crystal & symmetry & case & method & result \\
\hline
BaMgCuAs$_2$ & I$\bar{4}$m2, No. 119 & lithium-for-magnesium substitution, 1 in 5 & r2SCAN & a-axis lattice constant 4.261 angstrom; lattice parameter c 12.48 angstrom; mean dopant-site bond length (CN = 4) 2.495 angstrom; per-atom volume change ΔV/V$_0$ -1.781 % \\
ordered SnS$_{1.25}$Se$_{0.25}$Te$_{0.5}$ & Pm, No. 6 & arsenic-for-sulfur substitution (site 5 of 5), 1 in 10 & r²SCAN+D3(BJ) & a-axis lattice constant 6.529 angstrom; b-axis length 3.772 angstrom; lattice parameter c 12.57 angstrom; mean dopant-site bond length (CN = 3) 2.651 angstrom; per-atom volume change ΔV/V$_0$ 0.618 % \\
Au$_{14}$CuGe & Amm2, No. 38 & - & r2SCAN & a-axis lattice constant 9.476 angstrom; b-axis length 6.099 angstrom; lattice parameter c 9.554 angstrom \\
Ba$_3$Sc$_2$Cu$_2$O$_5$S$_2$ & I4/mmm, No. 139 & cadmium-for-copper substitution, 1 in 4 & r2SCAN & a-axis lattice constant 4.165 angstrom; lattice parameter c 27.84 angstrom; mean dopant-site bond length (CN = 4) 2.698 angstrom; per-atom volume change ΔV/V$_0$ 3.545 % \\